Compound & Space group & Functional & Result \\
\hline
Sc2FeNiGa4 & Amm2 & r2SCAN meta-GGA & stiffness coefficient c11 167 GPa; stiffness coefficient c12 107 GPa; stiffness coefficient c13 63.9 GPa; stiffness coefficient c22 189 GPa; stiffness coefficient c23 59.3 GPa; stiffness coefficient c33 183 GPa \\
HfTiC & Pmmn & r2SCAN meta-GGA & stiffness coefficient c11 340 GPa; stiffness coefficient c12 102 GPa; stiffness coefficient c13 64.4 GPa; stiffness coefficient c22 343 GPa; stiffness coefficient c23 102 GPa; stiffness coefficient c33 190 GPa \\
Sc4PdZn2Al & R-3m & r2SCAN meta-GGA & stiffness coefficient c11 161 GPa; stiffness coefficient c12 63.1 GPa; stiffness coefficient c13 43.9 GPa; stiffness coefficient c33 186 GPa; stiffness coefficient c44 43.2 GPa; stiffness coefficient c14 -20.3 GPa \\
RbAsSe2 & C2/c & r2SCAN+rVV10 & stiffness coefficient c44 5.5 GPa; stiffness coefficient c55 8.2 GPa; stiffness coefficient c66 3.1 GPa; stiffness coefficient c15 1.0 GPa; stiffness coefficient c25 0.8 GPa; stiffness coefficient c35 0.0 GPa \\
Y3Ni2 & Cmmm & r2SCAN meta-GGA & stiffness coefficient c11 85.3 GPa; stiffness coefficient c12 62.5 GPa; stiffness coefficient c13 61.7 GPa; stiffness coefficient c22 81.7 GPa; stiffness coefficient c23 44.4 GPa; stiffness coefficient c33 87.8 GPa \\
Sr2P2S6 & P2_1/c & r2SCAN meta-GGA & stiffness coefficient c46 -2.3 GPa \\
Y2RuPdAl4 & Amm2 & r2SCAN meta-GGA & stiffness coefficient c11 142 GPa; stiffness coefficient c12 95.3 GPa; stiffness coefficient c13 50.3 GPa; stiffness coefficient c22 172 GPa; stiffness coefficient c23 71.5 GPa; stiffness coefficient c33 110 GPa \\
AgScTiS4 & Imma & r2SCAN meta-GGA & stiffness coefficient c11 119 GPa; stiffness coefficient c12 50.6 GPa; stiffness coefficient c13 61.5 GPa; stiffness coefficient c22 121 GPa; stiffness coefficient c23 74.0 GPa; stiffness coefficient c33 101 GPa \\
Ti4NbN5 & C2/m & r2SCAN meta-GGA & stiffness coefficient c11 520 GPa; stiffness coefficient c12 206 GPa; stiffness coefficient c13 181 GPa; stiffness coefficient c22 541 GPa; stiffness coefficient c23 152 GPa; stiffness coefficient c33 573 GPa \\
Gd & Fm-3m & r2SCAN meta-GGA & stiffness coefficient c11 45.0 GPa; stiffness coefficient c12 28.4 GPa; stiffness coefficient c44 31.3 GPa \\
CaMnAs2O7 & P2_1/c & r2SCAN+U & stiffness coefficient c11 141 GPa; stiffness coefficient c12 67.0 GPa; stiffness coefficient c13 42.9 GPa; stiffness coefficient c22 120 GPa; stiffness coefficient c23 34.7 GPa; stiffness coefficient c33 101 GPa \\
Ba3Fe3Se7 & P6_3mc & r2SCAN+rVV10 & stiffness coefficient c11 36.8 GPa; stiffness coefficient c12 23.9 GPa; stiffness coefficient c13 27.3 GPa; stiffness coefficient c33 44.9 GPa; stiffness coefficient c44 13.8 GPa \\